First-principles data

PBE gives the In_Hg defect (4-fold site) in PbHg2Zn3Se6 (#8) (1/6 substitution) a calculated widest gap near the Fermi level of 1.007 eV and a calculated gap between filled and empty levels of 0.000 eV.
PET-MAD-S 1.6 (machine-learned potential) gives In3Al2P5 (R3m) a shear modulus (Hill average) of 36.35 GPa, a Young's modulus (Hill average) of 93.07 GPa, an elastic constant C11 of 125.7 GPa, an elastic constant C12 of 47.30 GPa, an elastic constant C13 of 36.96 GPa and an elastic constant C33 of 141.7 GPa.
Measurements on SnO (P4/nmm) find an electron affinity of 3.8 eV (printed film about 4 nm thick, UPS). LDA gives a two-dimensional structure of α-SnO (#129) (4-layer slab) an electron affinity of 4.06 eV.
SCAN predicts that a neutral Si vacancy in CoNi3Si8 (Pm-3m) (24-atom cell, from the pure elements) (remark: doubtful: it includes the strain energy of another functional's geometry) has a formation energy of 1.70 eV.
HSEsol predicts that W3MoSe4Te2S2 (Pm) has a calculated band gap of 1.09 eV.
rSCAN gives the neutral W_i defect in ordered W0.5Mo0.5S0.5Te1.5 (#156) (pure-element reservoirs, 24-atom supercell) (remark: doubtful: it includes the strain energy of another functional's geometry) a formation energy of 4.54 eV.
HSE06@PBE gives the ordered MgSn0.5Si0.5N2 (100) surface (#82) (4.7 Å thick layer) an ionization energy of 5.20 eV.
PBEsol gives Al2Ti (#225) a density of states within about 0.2 eV of the Fermi level of 0.638 states/eV per atom and a mean Fermi velocity of 4.126 10⁵ m/s.
HSE06@PBE predicts that a two-dimensional structure of ordered Hf0.75Zr0.25S2 (#10) (2-layer slab) has an ionization energy of 6.88 eV.
PBE predicts that the (11-20) surface of HfWN2 (P-6m2) (8.8 Å film) has a surface energy of 2.30 J/m2.
PBE+D3(BJ) gives the ordered Al0.5Ga0.5As (11-20) surface (#156) (16.0 Å thick layer) an electron affinity of 3.84 eV.
PBEsol predicts that Zn5HgS4Se2 (#8) has a mean distance from Hg to its 4 nearest neighbours of 2.536 Å and a mean distance from Zn to its 4 nearest neighbours of 2.368 Å.